Simulation summary

Task: estimate the DFT (r2SCAN) result for CaMg2(PO4)2 (space group P-3) (at 300 K).
Answer: median phonon scattering time for heat-carrying modes 3.3 ps

Task: estimate the DFT (r2SCAN) result for MgO7Se2 (space group P-1) (at T = 300 K).
Answer: median phonon scattering time for heat-carrying modes 6.2 ps

Task: estimate the r2SCAN+U result for MoO5S (space group P-1) (at T = 300 K).
Answer: median phonon scattering time for heat-carrying modes in the direction of best heat conduction 14 ps

Task: estimate the DFT (r2SCAN) result for AgO8ScSe2 (space group C2/m) (at T = 300 K).
Answer: median relaxation time τ of the heat carriers in the most thermally resistive direction 0.86 ps

Q: What does r2SCAN+U give for RbCr(SO4)2 (space group P-3) (at 300 K)?
A: The median phonon scattering time for heat-carrying modes in the direction of best heat conduction is 2.0 ps.

Q: What does DFT (r2SCAN) give for RbAu(SO4)2 (space group P-1) (at 300 K)?
A: The median phonon scattering time for heat-carrying modes in the direction of best heat conduction is 1.8 ps.

Q: What does DFT (r2SCAN) give for Zr(C2O4)(OH)2 (space group C2/c) (at T = 300 K)?
A: The median relaxation time τ of the heat carriers in the most thermally resistive direction is 10 ps.

Q: What does DFT (r2SCAN) give for YbB2O4 (space group Pbcn) (at 300 K)?
A: The median phonon scattering time for heat-carrying modes in the direction of best heat conduction is 0.93 ps.

Task: estimate the r2SCAN+rVV10 result for Mg3Si4O10(OH)2 (space group P-1) (at 300 K).
Answer: median phonon scattering time for heat-carrying modes in the direction of best heat conduction 5.0 ps

Q: What does DFT (r2SCAN) give for MoO6Rb2Se (space group Pnma) (at T = 300 K)?
A: The median relaxation time τ of the heat carriers in the most thermally resistive direction is 5.3 ps.

Task: estimate the r2SCAN+rVV10 result for palladium(II) sulfite (PdSO3) (space group P2_1/m) (at T = 300 K).
Answer: median phonon scattering time for heat-carrying modes in the direction of best heat conduction 6.3 ps

Q: What does DFT (r2SCAN) give for Cu2O4P (space group P-1) (at T = 300 K)?
A: The median relaxation time τ of the heat carriers in the most thermally resistive direction is 1.7 ps.

Task: estimate the r2SCAN+U result for CaCrO10Si4 (space group P4/ncc) (at T = 300 K).
Answer: median phonon scattering time for heat-carrying modes in the direction of best heat conduction 1.5 ps

Q: What does DFT (r2SCAN) give for calcium metavanadate (CaV2O6) (space group C2/c) (at T = 300 K)?
A: The median phonon scattering time for heat-carrying modes in the direction of best heat conduction is 1.6 ps.

Task: estimate the DFT (r2SCAN) result for Ti2O(PO4)2 (space group P-1) (at 300 K).
Answer: median phonon scattering time for heat-carrying modes in the direction of best heat conduction 5.9 ps

Task: estimate the DFT (r2SCAN) result for SrB2O4 (space group Pbcn) (at 300 K).
Answer: median phonon scattering time for heat-carrying modes in the direction of best heat conduction 1.2 ps